DFT results

[band alignment in G0W0 (on r2SCAN's bands)] LuAlO3 (No. 62), (100) surface plane (remark: about 0.6 eV less on a face of like energy): ionisation energy of the most stable surface (G₀W₀) = 8.68 eV, depth of the G0W0 quasiparticle conduction band edge below the vacuum level = -0.13 eV